{"formula": "amorphous InGaZnO_x (In/Ga/Zn molar ratio 1/3/2)", "case": "Zn atom (neighbours O at 1.88, 1.95, 2.03 and 2.05 Å; nearest metal Zn at 2.79 Å; 4.51 Å from the defect) at an O vacancy (charge +1; the missing O was bonded to 3 Ga; nearest metals Ga at 1.7 Å, Ga at 1.7 Å, Zn at 3.1 Å, Ga at 3.3 Å and Zn at 3.3 Å)", "xc": "HSE06 on r2SCAN geometries", "remark": "a learned potential made the glass; this form is never the stable one in HSE06", "N_s↑ − N_s↓ in the atom's PAW sphere [electrons]": 0.002, "spin-up minus spin-down p occupancy of the atom's PAW sphere [electrons]": 0.003, "spin-up minus spin-down d occupation in the atom's PAW sphere [electrons]": 0.002}
{"formula": "trigonal YOF", "case": "Y-site Zn", "xc": "r2SCAN with HSE06 band edges", "remark": "this method missed its lab check on levels", "zero-phonon line (ZPL) for electron capture at q = 0 [eV]": 5.46, "Franck–Condon relaxation energy on electron trapping by the 0 charge state [eV]": 1.06, "mean phonon energy of the q → q − 1 electron-capture transition with q = 0 [meV]": 53, "lower bound on the HR factor for electron capture at charge 0": 20.0, "classical activation energy for non-radiative electron capture by a centre of charge 0 [eV]": 4.56, "emission FWHM at 300 K for electron capture in charge state 0 [eV]": 0.63}
{"formula": "gaseous GeF(dmamp)⁻", "case": "doublet, rearranged, anion of: (1-dimethylamino-2-methyl-2-propoxo)fluorogermanium", "xc": "ωB97X-D3(BJ)", "remark": "the ion is at best metastable", "ZPVE [eV]": 5.476}
{"formula": "reaction Mo(PhEt)2(g) + 8 N2H4(g) → Mo(s) + 16 HCN(g) + 18 H2(g)", "case": "PhEt: ethylbenzene", "xc": "rev-vdW-DF2", "remark": "this method missed its lab check, putting depositions too far uphill", "electronic energy of reaction [eV]": 19.85, "free energy change of the reaction at 200 °C, 1 bar of each gas [eV]": -2.12, "free energy change of the reaction at 300 °C, 1 bar of each gas [eV]": -5.66, "free energy change of the reaction at 400 °C, 1 bar of each gas [eV]": -9.24}